According to mBEEF, Ti3Te4 (C2/m) (at 4.5 GPa) (remark: doubtful: the average over energy may be far from the value at the Fermi level itself, and can even change the other way) has a density of states within about 0.2 eV of the Fermi level of 0.673 states/eV per atom.

According to vdW-DF-cx, SnTe3 (P4/nmm) (started as P4/nmm) has a density of states within about 0.2 eV of the Fermi level of 0.472 states/eV per atom.

According to HSE06, monoclinic CaSrO4 (C2/m) (at 12 GPa) has a volume of 12 Å³/atom.

According to r2SCAN+rVV10, rhombohedral Sn2Te3 (R-3m) (+2.4% biaxial strain in the (0001) plane) has a volume of 32 Å³/atom.

At the vdW-DF2 level, tetragonal Pb3Sn2Se5 (I4/mmm) (+1% biaxial strain in the (001) plane) shows a volume of 33 Å³/atom.

At the SCAN+rVV10 level, TeSe3O8 (C2) (remark: doubtful: it includes the strain energy of another functional's geometry) shows a formation energy of -0.9 eV/atom.

At the MGGAC level, triclinic C6H8N3O5Re (P-1) (remark: doubtful) shows a mean electron effective mass of 7.28 m_e.

According to HSE06, PdFeCl4 (I-4) (spins up-down-up-down) has a largest spin moment on one atom of 3.557 μB.

At the HSE06+D3 level, trigonal Li2TeCl6 (P-31m) (+3% uniaxial strain along [1-100]) shows a calculated band gap of 3.5 eV.

At the r²SCAN level, monoclinic Sc2Fe2CoAl (C2/m) (+2% biaxial strain in the (100) plane) shows a net magnetic moment of 0.7 μB/atom.

At the PBEsol level, orthorhombic YGeNO2 (Imma) shows a formation energy of -1.9 eV/atom.

At the LDA level, tetragonal NiCu6Zn (P4/mmm) shows a density of states within about 0.2 eV of the Fermi level of 0.357 states/eV per atom.

According to r²SCAN, orthorhombic MgZn3S2Se2 (Pmm2) (on the lattice of CdZn3S2Se2) has a shear modulus (Hill average) of 28.07 GPa, a Young's modulus (Hill average) of 72.77 GPa, a Poisson's ratio (Hill average) of 0.296, a longitudinal speed of sound in a polycrystal of 4.872 km/s and a transverse speed of sound in a polycrystal of 2.621 km/s.

At the PBEsol0 level, trigonal MgZn3S3Te (P3m1) (+4.5% shear strain between [0001] and [1-100]) shows a calculated band gap of 1.9 eV.

According to r²SCAN, hexagonal close-packed palladium has a density of states within about 0.2 eV of the Fermi level of 2.296 states/eV per atom and a mean Fermi velocity of 2.542 10⁵ m/s.

According to BLYP, rhombohedral CsKInBi (R3m) has a hole mass (harmonic mean over directions) of 0.641 m_e.

At the PBEsol+D3(BJ)+SOC level, hexagonal AgCu7 (P-6m2) shows a calculated band gap of 0.0 eV.

At the LDA level, cubic NaBaCdBi (F-43m) shows a hole mass (harmonic mean over directions) of 0.153 m_e.

At the PBEsol level, monoclinic Li3Nb2S11 (C2/c) (remark: without LO-TO splitting) shows a highest zone-center phonon frequency of 516 cm-1.

At the PET-OMAD-S (machine-learned potential) level, Cs3VTe4 (I-43m) shows a volume of 45 Å³/atom.

At the WC level, cubic MnIrCoSn (F-43m) shows a net magnetic moment of 1.3 μB/atom.

According to SCAN, BiMoN3 (Ama2) (-2% uniaxial strain along [100]) has a hole mass (harmonic mean over directions) of 0.440 m_e.

At the HSE06 level, zincblende strontium monoxide (F-43m) (remark: doubtful: two programs disagree under PBEsol) shows a calculated band gap of 3.9 eV. Experimentally, SrO (Fm-3m) has a band gap of 5.7 eV.

At the PBEsol+U+SOC level, Mg2GdAg (I4/mmm) (at 3 GPa) shows a calculated band gap of 0.0 eV.